Computed values

InAgSeTe (R3m, no. 160), biaxially strained by +2.4% in the (0001) plane by DFT (r2SCAN) => (0001) out-of-plane strain -2.151 %
NaNCO (R3m, no. 160), biaxially strained by +1.2% in the (0001) plane by DFT (PBEsol) => (0001) out-of-plane strain -0.530 %